Calculated properties

Q: What does MS2 give for Sc2TlP3 [P-6m2]?
A: The density of states within about 0.2 eV of the Fermi level is 0.274 states/eV per atom.

Q: What does DFT (PBE) give for ScInAl₂N₄ [P3m1, no. 156] (-2.25% biaxial strain in the (11-20) plane)?
A: The strain normal to the (11-20) plane is 2.070 %.